InGaZnO₄ (amorphous, low density, 5.53 g/cm³), nearest metal to an H on metal at an O vacancy holding one H (charge -1; with two electrons trapped on metals); LAK ΔSCF on r2SCAN geometries (remark: not checked against measurements; a learned potential made the glass; most sites may ionize in a larger cell; some sites include a lasting rearrangement of the glass; most sites are probably less stable than at charge +1); 1σ spread of the Zn 2p core-level binding-energy shift over 8 sites where that atom is Zn 0.26 eV